Simulation summary

* wurtzite AlN (space group P63mc), Hf on Al's site next to Mg on Al's site, charge +1, spin 1/2, about Cs symmetry, nucleus: Al with 4 N at 1.89 to 1.90 Å, 2.85 Å from the atom with the most spin: DFT-HSE06 ²⁷Al nuclear quadrupole coupling constant (NQCC) 1.28 MHz, EFG asymmetry parameter η 0.19, atomic spin population (Voronoi partitioning) -0.005 electrons, s-projected spin magnetization within the atom's PAW sphere 0.001 electrons, spin-up minus spin-down p occupation in the atom's PAW sphere -0.002 electrons, N$_{d}$↑ − N$_{d}$↓ in the atom's PAW sphere -0.001 electrons
* amorphous AlOF, ligand transfer F* + HCOOH → HCOO* + HF, which hands HCOO to a top Al atom (originally bonded to 4 F and 2 O), 1.39 nm² cell: RPBE//r2SCAN+rVV10 (remark: r2SCAN+rVV10 missed its lab check on barriers; a higher saddle may lie on the way; one site of one small amorphous model; the barrier may be largely the molecule's release from another site; the starting site has a lower form) E$_{TS}$ relative to the separated reactants 1.36 eV, backward barrier from an intermediate 0.21 eV
* θ-Al$_{2}$O$_{3}$ (space group C2/m, monoclinic), diffusion of interstitial Mo, path: the lowest for long-range travel along one line, charge +2: DFT-HSE06 (remark: a rival form or path lies close; the supercell may bias an open shell's anisotropy; not checked against measurements) minimum eigenvalue of ΔP$_{ij}$ = P$_{ij}$(saddle) − ⟨P$_{ij}$(ground state)⟩, averaged over orientations, P being the elastic dipole tensor (positive for expansion) -28.3 eV, intermediate principal value of the saddle-point elastic dipole tensor relative to the orientation-averaged ground state (positive = expansive) 7.2 eV, largest principal value of the saddle-point elastic dipole tensor relative to the orientationally averaged ground-state dipole tensor (positive for lattice expansion) 24.8 eV
* an O vacancy with added F near the interface of amorphous Al2O3 on amorphous SiO2, 2.6 Å into the amorphous Al2O3 from interface 1: DFT-HSE06 (remark: one site in one model; shallow levels aren't counted; includes a wider rearrangement of the stack) q(E$_{F}$ = E$_{VBM}$), a-Al$_{2}$O$_{3}$ 1 e, equilibrium defect charge in the n-type limit, E$_{F}$ = E$_{C}$ of amorphous Al$_{2}$O$_{3}$ -1 e